Computed values

When the gas-phase reaction C6H5NH2 + Si(NH2)(OSiH3)3 → NH3 + Si(OSiH3)3(NHC6H5) (second reactant: a molecular model of an amino group on oxide; surface modeled: silicon oxynitride) is calculated with PW6B95-D3(BJ)//ωB97X-D3(BJ) (remark: not checked against measurements), the heat of reaction ΔH at 298 K is -11.6 kJ mol⁻¹.

We ran ωB97M(2)//PBE0-D3(BJ) on the gas-phase reaction Rh(EtCp)(C2H4)2 + H2 → RhH(C2H4)2 + EtCpH (remark: not checked against measurements; far from the other functionals) and found that its heat of reaction at 298 K (ΔH, negative if exothermic) is 207.7 kJ mol⁻¹.

We ran r²SCAN-D4//PBE0-D3(BJ) on the gas-phase reaction Al(vinyl)Cl2 → AlHCl2 + C2H2 (remark: not checked against measurements) and found that its heat of reaction at 298 K (ΔH, negative if exothermic) is 200.7 kJ mol⁻¹.

When the gas-phase oxidative addition CoCp(CO) + N2H4 → Co(NH2)2Cp(CO) is calculated with ωB97M-V//ωB97X-D3(BJ) (remark: this method missed its lab check on transition metals' reaction enthalpies), the heat of reaction ΔH at 298 K is -32.0 kJ mol⁻¹, the Gibbs free energy of the products relative to the reactants at 100 °C and 1 bar is 35.0 kJ mol⁻¹, the Gibbs free energy of the products relative to the reactants at 200 °C and 1 bar is 52.5 kJ mol⁻¹, the Gibbs free energy of the products relative to the reactants at 300 °C and 1 bar is 69.6 kJ mol⁻¹ and the Gibbs free energy of the products relative to the reactants at 400 °C and 1 bar is 86.4 kJ mol⁻¹.

We ran ωB97M(2)//PBE0-D3(BJ) on the gas-phase reaction GeBr4 + NH3 → GeBr3(NH2) + HBr (remark: not checked against measurements) and found that its heat of reaction at 298 K (ΔH, negative if exothermic) is 48.8 kJ mol⁻¹.

When the gas-phase reaction CH2C(NH2)NH2 → CH2CNH2 + NH2 is calculated with CCSD(T)//PBE0-D3(BJ) (remark: not checked against measurements), the ΔH_rxn at 298 K is 421.1 kJ mol⁻¹.

When the gas-phase reaction MoCl5 + C6H5OH → Mo(OC6H5)Cl4 + HCl (second reactant: a molecular model of a phenolic hydroxyl; surface modeled: an oxidised carbon mask, or a resist) is calculated with ωB97M-V//ωB97X-D3(BJ) (remark: not checked against measurements), the heat of reaction ΔH at 298 K is -32.2 kJ mol⁻¹, the Gibbs free energy of the products relative to the reactants at 100 °C and 1 bar is -22.5 kJ mol⁻¹, the Gibbs free energy of the products relative to the reactants at 200 °C and 1 bar is -19.0 kJ mol⁻¹, the Gibbs free energy of the products relative to the reactants at 300 °C and 1 bar is -15.4 kJ mol⁻¹ and the Gibbs free energy of the products relative to the reactants at 400 °C and 1 bar is -11.8 kJ mol⁻¹.

We ran CCSD(T)//ωB97X-D3(BJ) on gas-phase abstraction from SiH(CH₃)₃ by atomic hydrogen to form SiH(CH₂)(CH₃)₂ and H₂ and found that its heat of reaction ΔH at 298 K is -12.5 kJ mol⁻¹.

When the protolytic elimination of HCl from MoOCl₃ + HI to form MoOCl₂I in the gas phase is calculated with ωB97M-V//ωB97X-D3(BJ) (remark: this method missed its lab check on transition metals' reaction enthalpies), the heat of reaction ΔH at 298 K is -7.7 kJ mol⁻¹, the Gibbs free energy of the products relative to the reactants at 100 °C and 1 bar is -5.6 kJ mol⁻¹, the Gibbs free energy of the products relative to the reactants at 200 °C and 1 bar is -5.0 kJ mol⁻¹, the Gibbs free energy of the products relative to the reactants at 300 °C and 1 bar is -4.4 kJ mol⁻¹ and the Gibbs free energy of the products relative to the reactants at 400 °C and 1 bar is -3.9 kJ mol⁻¹.

When the gas-phase reaction Sn(tBu)(NMe2)3 + NH3 → Sn(tBu)(NH2)(NMe2)2 + HNMe2 is calculated with ωB97M(2)//PBE0-D3(BJ) (remark: not checked against measurements), the heat of reaction at 298 K (ΔH, negative if exothermic) is -0.6 kJ mol⁻¹.

When the gas-phase reaction SiCl3OC(CH3)(CHC(CH3)(O)) → SiCl3OC(CH3)(CHC(CH2)(O)) + H is calculated with RPBE//PBE0-D3(BJ) (remark: not checked against measurements), the ΔH_rxn at 298 K is 351.7 kJ mol⁻¹.

When the gas-phase reaction NbMe5 + H2O → NbMe4(OH) + CH4 is calculated with ωB97M-V//PBE0-D3(BJ) (remark: not checked against measurements), the heat of reaction at 298 K (ΔH, negative if exothermic) is -161.5 kJ mol⁻¹, the ΔG_r at 298 K and 1 bar is -161 kJ mol⁻¹, the ΔG_r at 500 K and 1 bar is -159 kJ mol⁻¹ and the ΔG_r at 700 K and 1 bar is -158 kJ mol⁻¹.

When the gas-phase silylation Ni(CH2CHCH2)Cp + SiH4 → Ni(CH2CHCH2)(SiH3) + CpH is calculated with r²SCAN-D4//ωB97X-D3(BJ) (remark: not checked against measurements), the heat of reaction ΔH at 298 K is 183.0 kJ mol⁻¹.

When the gas-phase silylation Ru(EtCp)2 + SiH4 → Ru(EtCp)(SiH3) + EtCpH (EtCpH: 1-ethylcyclopentadiene) is calculated with PBE0-D3(BJ)//ωB97X-D3(BJ) (remark: not checked against measurements), the heat of reaction ΔH at 298 K is 289.1 kJ mol⁻¹.

We ran r²SCAN-D4//PBE0-D3(BJ) on the gas-phase reaction InMe2(NHMe) → InHMe2 + HN=CH2 (remark: not checked against measurements) and found that its heat of reaction at 298 K (ΔH, negative if exothermic) is 131.1 kJ mol⁻¹.

When the gas-phase reaction Co(acac)(C2H4)2 + NH3 → Co(NH2)(C2H4)2 + Hacac (acac: acetylacetonato) is calculated with r²SCAN-D4//PBE0-D3(BJ) (remark: not checked against measurements; a ground state's spin is unsure), the heat of reaction at 298 K (ΔH, negative if exothermic) is 115.6 kJ mol⁻¹.